atomic Si adsorbed on Al/Cu-terminated η2-CuAl(001) (axes b < c < a) was studied in RPBE//rev-vdW-DF2 (remark: the same calculation in rev-vdW-DF2 missed its lab check), where its ΔEf [SiH₄(g)/H₂(g) reference] equals -0.25 eV. Within HISS + one-dimensional multiphonon theory with HSE06 coupling, C on O's site in HfO2 (Pca21) (on the O site with 3 Hf neighbours at a mean 2.10 Å, net spin 0 μB at charge 0 and 1 μB at charge -1, in a metastable form at charge -1) (remark: a lower electronic state was found; one vibration describes it poorly; the carrier changes its orbital on the way; from an extrapolated curve; such values missed their lab check badly, and real capture can be far faster) is found to have an electron capture cross section by direct multiphonon emission at room temperature for the defect in charge state 0 of 8.2e-15 cm². aqueous-phase silicon–oxygen bond scission by H₃PO₄ in silicon oxynitride modeled as the SiF₃-OSi(NH₂)₃ cluster (with 3 extra explicit water molecules and 1 M etchant, via an associative route) was studied in ωB97M-V/SMD//B3LYP-D4 (remark: this method missed its lab check), where its reactant-complex free energy at 25 °C, referenced to the free reactants equals -3.2 kJ mol⁻¹, its Gibbs free energy at 25 °C of adduct intermediate Int1 referenced to the infinitely separated reactants equals -26.9 kJ mol⁻¹, its free energy of the second transition state (formation of the Si–O bond) relative to the isolated reactants at 25 °C equals -1.2 kJ mol⁻¹, its free energy of intermediate 2 (an adduct) with respect to the isolated reactants at 25 °C equals -26.8 kJ mol⁻¹, its free energy of the third transition state (2 hydrogen transfers) relative to the isolated reactants at 25 °C equals -19.4 kJ mol⁻¹ and its free energy of adduct intermediate IM3 with respect to the isolated reactants at 25 °C equals -33.4 kJ mol⁻¹. Within r²SCAN+rVV10, perovskite BaZrO₃ with 1 Bi and 1 K for Ba per 8 formula units (lowest-energy configuration found, zero stress, space group Pm, pseudocubic axes with a ≤ b ≤ c) (remark: not checked against measurements; the cell is polar, so this may be a frozen ferroelectric's response; includes local shifts around the defects) is found to have an ionic polarisation using formal charges of 15.6 μC cm⁻². An ordered alloy formed by replacing 1 out of every 16 Ru atoms with Li in ruthenium metal (Ru) (P6₃/mmc, No. 194) (electrically neutral P6̄m2 cell of Ru₁₅Li, tensile test along [0001], fully relaxed apart from the imposed strain) was studied in PBEsol (remark: not checked against measurements; earlier instabilities weren't tested; the pure host has one before its peak), where its ideal tensile strength (ITS, first local maximum in true stress) equals 33.8 GPa, its nominal tensile strain at the stress maximum equals 15 % and its change in ideal tensile strength relative to the pure host equals -29.0 %. Within binary-encounter-Bethe (BEB) theory on G0W0 levels//ωB97X-D3(BJ), gaseous SiCl3(SH) (name: trichloro(sulfanyl)silane) (remark: not checked against measurements) is found to have a total ionization cross section at an incident electron energy of 12 eV of 0.202 Å², a total ionization cross section at an incident electron energy of 15 eV of 2.10 Å², a total ionization cross section at an incident electron energy of 20 eV of 6.29 Å², a total ionization cross section at an incident electron energy of 30 eV of 11.9 Å², a total ionization cross section at an incident electron energy of 50 eV of 16.0 Å² and a total ionization cross section at an incident electron energy of 70 eV of 16.6 Å². Bi on Mg's site in MgO (Fm-3m) (charge +3, no free-carrier scattering, 1e20 defects/cm³) was studied in r²SCAN + T-matrix and Boltzmann transport (remark: this method missed its lab check on dopants that give free carriers; the defect's scattering is probably a little low), where its lattice thermal conductivity κL at 200 K equals 42.2 W/mK, its lattice thermal conductivity κL at 400 K equals 25.9 W/mK and its lattice thermal conductivity κL at 600 K equals 18.2 W/mK. Within r2SCAN, C on Si's site next to interstitial Fe in diamond cubic Si (Fd-3m) (net spin 3 μB at charge +1 and 2 μB at charge 0, in a metastable form at charge 0) (remark: the pair isn't bound at some charges; such values missed their lab check) is found to have a full width at half maximum of the emission band at 0 K for electron capture at charge +1 of 0.09 eV and a 0 K emission peak width (FWHM) for capture of a VBM hole by the 0 charge state of 0.13 eV. a regular Sn-Al bond with added 2 H near the interface of amorphous Al2O3 on SnO(001) (depth in SnO = 0.7 Å, relative to interface 1) was studied in HISS (remark: one site in one model; the passivant doesn't stay bonded at the defect; the defect moves or rebonds away from this site; not checked against measurements), where its energy change upon passivation, with atoms supplied by or released as H₂ molecules and the Fermi energy at the center of the SnO bandgap (negative when exothermic) equals -0.70 eV. Within r²SCAN+rVV10, the etch step (*Ge)2(*GeH)GeCl + HF(g) → (*Ge)2GeClF + *GeH2 (HF breaking the Ge-Ge dimer bond) on germanium (100) surface in the 2×1 reconstruction with one hydrogen atom at each end of every dimer (A_cell = 1.28 nm²) is found to have a vibrational zero-point correction to ΔE‡ with respect to the pre-reaction adsorption complex of -0.08 eV, a change in zero-point energy from the separated reactants to the transition state of -0.02 eV, a change in zero-point energy upon adsorption, before reaction of 0.06 eV and a zero-point term in the energy of reaction, referenced to the separated reactants of 0.01 eV. Within r²SCAN+rVV10, a vacancy of Pt beside an adatom of H in free-standing monolayer 1T-PtSe2 is found to have a stable charge state at midgap Fermi level of 0.00 e. Within HSE06 on r²SCAN geometries, a Ga atom (neighbours O at 1.86, 1.87, 1.87 and 1.88 Å; nearest metal Zn at 2.83 Å; 4.24 Å from the defect) at an O vacancy holding one H (charge 0; as H on metal; the missing O was bonded to 2 Ga and 1 Zn; nearest metals Zn at 1.7 Å, Ga at 1.8 Å, Ga at 2.2 Å, Zn at 3.8 Å and Zn at 3.8 Å) in amorphous gallium-zinc oxide (2:1 Ga:Zn) (remark: a learned potential made the glass; the structure isn't a minimum in HSE06; it may ionize in a larger cell; this form is never the stable one in HSE06) is found to have a s-like net spin within the atom's PAW radius of 0.006 electrons, a p contribution to the atom's net spin in its projector augmented-wave (PAW) sphere of 0.004 electrons and a d spin density integrated over the atom's PAW sphere of 0.001 electrons.